| Crystal | System | Theory | Remark | Result |
|---|---|---|---|---|
| gas-phase dissociative ionization e⁻ + GaCp → Ga + Cp⁺ + 2 e⁻ | - | ωB97M-V//ωB97X-D3(BJ) | not checked against measurements | thermochemical onset at 0 K 11.92 eV |
| fluorine-passivated α-Al2O3(0001) with 10.2 fluorine atoms per nm² | reaction AlH2* + F* → Al vacancy + AlH2F(g) at a top Al atom (originally bonded to 3 F and 3 O), reconstructed surface, 1.37 nm² cell | HSE06-D3(BJ)//r²SCAN+rVV10 | not checked against measurements; a state may be metastable; the starting site has a lower form; the surface has many rebuilt forms, and lower ones may exist | etch product desorption energy 3.47 eV |